Computed values

## Cu(111) (bare) versus SiOCH, represented by methylated amorphous SiO$_2$ with 2.8 Si–CH$_3$ and 1.4 OH per nm², initial uptake of bis(ethylcyclopentadienyl)ruthenium after the inhibitor 1-hexyne (100 Pa; a full layer wherever it stays), precursor gas at 10 Pa
transition-state theory on optB88-vdW//r²SCAN+rVV10 (no better than guessing on published processes) results
remark: r2SCAN+rVV10 missed its lab check on sticking probabilities; first steps on ideal surfaces, not a film's selectivity; one patch of a glass that a learned potential made; the slab may have a lower form; this approach missed its lab check on selectivity; uptake on Cu(111) is rough; uptake on SiOCH may be too high
log10 of the uptake rate on Cu(111) over that on SiOCH (250 °C): -26.1
log10 of the uptake rate on Cu(111) over that on SiOCH (350 °C): -22.6

## amorphous InGaZnO$_4$ (a-InGaZnO$_4$), In atom (bonded to 6 O; 2.71 Å from the defect) at interstitial H (charge -1; as H on metal; nearest metals Ga at 1.6 Å, Ga at 2.6 Å, In at 2.7 Å, Zn at 2.9 Å and Ga at 3.0 Å)
HSE06 on r²SCAN geometries results
remark: such values missed their lab check, which had only other elements; a learned potential made the glass; usually not the lowest form at this charge
quadrupole coupling C_Q of ¹¹⁵In: 191 MHz

## non-crystalline In–Ga–Zn oxide with [In]:[Ga]:[Zn] = 1:4:1, O atom (bonded to 2 Ga and 1 Zn at 1.81 to 1.99 Å), quenched sample no. 1, free of defects
HSE06 on r²SCAN geometries results
remark: such values missed their lab check; a learned potential made the glass
quadrupole coupling C_Q of ¹⁷O: 5.24 MHz

## β-Si$_3$N$_4$ (0001) with surface densities of 6.0 nm⁻² for NH$_2$ and 6.0 nm⁻² for NH, N atom (in H6HfN3; bonded to 2 H and Hf; accepting an H bond from N; one of 3 alike) of the adsorbed product of the step N-HfCl(NH2)2* + NH3 → N-Hf(NH2)3* + HCl (earlier: HfCl4 binds at N-H and loses Cl as HCl, then NH3 replaces the grafted group's Cl with NH2, releasing HCl (twice)), surface concentration Γ = 0.67 nm⁻²
HSE06 ΔSCF on r²SCAN+rVV10 geometries results
remark: its lab check passed, but had no case like this; the product may have lower forms
core-level N 1s binding energy (from the vacuum level of the adsorbate-free surface, calibrated to one measured line): 401.16 eV
core-level N 1s binding-energy shift (relative to the substrate's own line): 0.72 eV

## gas-phase DI channel e⁻ + SiFClI$_2$ → 2e⁻ + SiFClI⁺ + I
B2GP-PLYP-D3(BJ)//ωB97X-D3(BJ) results
remark: not checked against measurements
thermochemical threshold energy at 0 K: 10.85 eV

## pair of neutral Be and Os atoms in vacuum, zero of energy at infinitely separated atoms, lowest electronic state obtained
scalar-relativistic r²SCAN results
remark: not checked against measurements; lacks spin-orbit coupling, which matters here
interaction energy (1.3 Å apart): 7.476 eV
interaction energy (1.4 Å apart): 3.521 eV
interaction energy (1.5 Å apart): 0.991 eV
interaction energy (1.6 Å apart): -0.592 eV
interaction energy (1.8 Å apart): -2.059 eV

## rhombohedral Pb$_2$ZrTiO$_6$ (space group R3m), point defect $\mathrm{Ga_{Pb}}$, Wyckoff 3a site, 9-fold coordinated by O, mean neighbour distance 2.77 Å
r²SCAN with HSE06 band edges results
remark: such peaks were too low in GaN; this method missed its lab check on levels
emission peak if radiative (hole capture at charge -1): 0.77 eV

## monoclinic AuAl (space group P2$_1$/m), r2SCAN cell and atomic positions, with c > a > b
r²SCAN + Boltzmann transport with a constant mean free path results
remark: this method missed its lab check; a component's sign depends on the scattering that is assumed; the bands' parts of the mean Hall coefficient nearly cancel, so unequal scattering could change even its sign; so anisotropic that a polycrystal's value can lie far from the mean
ordinary weak-field Hall coefficient at 295 K (negative if electron-like) (averaged over directions): 0.607 ×10⁻¹⁰ m³/C

## aqueous Si(SiH$_3$)$_2$(OH)-GeH$_3$ + F⁻ reaction (Si–Ge cleavage, SiGe cluster model), 3 added explicit waters, c(etchant) = 1 mol/L, direct no-adduct path instead of the lowest path located
LC-ωPBE-D3(BJ)/SMD//B3LYP-D4 results
remark: this method missed its lab check; ωB97M-V's barriers for Ge and SiGe are far above those from measured etch rates
Gibbs energy barrier at 25 °C (largest rise from the reactants or any minimum reached first): 75.2 kJ/mol

## wurtzite ZnO (space group P63mc), C on O's site, charge -1, spin 1/2, about C1 symmetry, nucleus: Zn with 1 C at 1.97 Å and 3 O at 2.00 to 2.04 Å, 1.97 Å from the atom with the most spin
r²SCAN on HSE06 geometries results
remark: the isotropic part lacks core polarization
isotropic ⁶⁷Zn hyperfine coupling a: 45.7 MHz
axial ⁶⁷Zn hyperfine coupling b (A∥ = a + 2b): 6.36 MHz

## the reaction Ru(CH2CHCHCH2)(CO)3* → Ru(CH2CHCHCH)(CO)3* + H* on Ru(0001)
rev-vdW-DF2 results
remark: this method puts whole depositions too far uphill
reaction energy (each species adsorbed separately): -0.32 eV

## polar orthorhombic ZrO$_2$, point defect $\mathrm{Cu_{Zr}}$
r²SCAN with HSE06 band edges results
remark: the carriers may be the host's own; a charge may not be stable; this method missed its lab check
highest stable charge: 4 e

## amorphous SiBCN with 8 at.% H (Si$_{28}$B$_{24}$N$_{54}$C$_8$H$_{10}$ model), reaction B-N + NH3 → B-NH2 + H-N of one molecule with one B-N bond, for a typical B–N bond of 1.44 Å, with 2 N and 1 C neighbors on the attacked B and 2 B and 1 Si on the leaving N, whose other bonds make angles of 98° and 129° with this bond
r²SCAN+rVV10 results
remark: this method missed its lab check on reaction energies; the glass is a bond-switching model; this glass's gap and easiest reactions may be those of defects; the attacked bond doesn't fully break
reaction energy (from the free gas and the empty glass, negative if favourable): -0.39 eV

## AlN, point defect $\mathrm{C_{i}}$, Δμ$_i$ = 0 for all elements, relative to the elemental phases
rev-vdW-DF2 with HSE06 band edges results
remark: a lower state may be missing; not checked against measurements
formation energy with Fermi level in mid gap: 6.67 eV
most stable charge with Fermi level in mid gap: 1 e

## Si(100)-(2×1) with every dimer capped by one OH and one H, the OH groups aligned on one side of the row, N atom (in C11H24N3Zr; bonded to 2 C and Zr; accepting an H bond from O; one of 2 alike) of reacted ZrCp(NMe2)3 (turned into C11H24N3Zr (with H from the slab, on O)), surface concentration Γ = 0.85 nm⁻²
PBEsol ΔSCF on r²SCAN+rVV10 geometries results
remark: its lab check passed, but had no case like this; other products may be lower
core-level N 1s binding energy (from the vacuum level of the adsorbate-free surface, calibrated to one measured line): 402.25 eV

## the gas-phase dissociative ionization e⁻ + GeH2Et2 → GeH2Et + C2H5⁺ + 2 e⁻
r²SCAN-D4//ωB97X-D3(BJ) results
remark: not checked against measurements
thermochemical threshold energy at 0 K: 11.18 eV

## amorphous SiO2 with 4.1 OH per nm², reaction Ru(tmm)(CO)3 → Ru(tmm)(CO)2* + CO (Ru(tmm)(CO)3 = tricarbonyl(trimethylenemethane)ruthenium) at a full inhibitor layer of HCOOH (bound by HCOOH + OH* → CHO2* + H2O; 4.1 per nm²), 1.45 nm² cell, gas at 10 Pa
transition-state theory on ωB97M-V//r²SCAN+rVV10 results
remark: not checked against measurements; one patch of a glass that a learned potential made; the separated products may be too high; the slab has a lower form; with estimated vibrations
Arrhenius activation energy of desorption of the gaseous product (250 °C): 0.23 eV
log10 of the rate constant of desorption of the gaseous product in s⁻¹ (250 °C): 12.9

## CoAl (space group Pm-3m), free-standing 1.84 nm thick (100) film, 13 atomic layers, both faces Al-terminated
RPBE on rescaled PBEsol geometries results
remark: this method missed its lab check on elements' work functions
work function: 3.58 eV

## bare (001) surface of C54-TiSi$_2$, surface Ti atom (bonded to H and 7 Si, and to Si of the adsorbate; level with the adsorbate-free surface's top heavy atom) beside reacted Si2H6 (split into 2 × SiH3 (on Si and Ti)), surface concentration Γ = 0.64 nm⁻²
r²SCAN ΔSCF on r²SCAN+rVV10 geometries results
remark: its lab check passed, but had no case like this; the thin slab distorts; the surface is metastable, as it has a lower form; other products may be lower
core-level Ti 2p3/2 binding-energy shift (relative to the substrate's own line): 0.57 eV
initial-state part of the Ti 2p3/2 shift (relative to the substrate's own line): 0.92 eV
final-state (screening) part of the Ti 2p3/2 shift (relative to the substrate's own line): -0.35 eV

## hexagonal NbSi$_2$ (space group P6$_2$22), point defect $\mathrm{B_{i}}$
RPBE + defect scattering theory results
remark: not checked against measurements
residual resistivity in the dilute limit (averaged over directions): 29.5 μΩ cm per at.%

## MoNCl(a) + H(a) → MoN(a) + HCl(a) step on a β-Mo$_2$N(001) slab with both Mo and N in the terminating layer
r²SCAN+rVV10//rev-vdW-DF2 results
remark: the same calculation in rev-vdW-DF2 missed its lab check; probably too high; only an estimate, as no saddle converged
activation barrier from the separately adsorbed reactants: 4.39 eV

## bare platinum(111), reaction HfCl4 → HfCl3* + Cl* at a full inhibitor layer of acetylacetone (enol) (bound by Hacac → C5H7O2* + ½ H2; 2.4 per nm²), less one molecule per cell,, 1.67 nm² supercell
r²SCAN+rVV10 results
remark: not checked against measurements; from a constrained structure, not a true saddle
transition-state energy (relative to the separated reactants): -1.79 eV
activation barrier (from the adsorbed state): 0.37 eV
shift of the transition-state energy by the inhibitor (inhibited less uninhibited surface, each at its best site): -0.10 eV

## MgO, point defect $\mathrm{Nb_{Mg}}$
DD-RSH-CAM results
highest stable charge: 3 e
lowest stable charge: 0.00 e

## F⁻ formation from gaseous TiFCl$_3$ by electron-induced ion-pair dissociation, leaving TiCl$_3$⁺
PBE0-D3(BJ)//ωB97X-D3(BJ) results
remark: not checked against measurements
thermochemical threshold energy at 0 K: 11.08 eV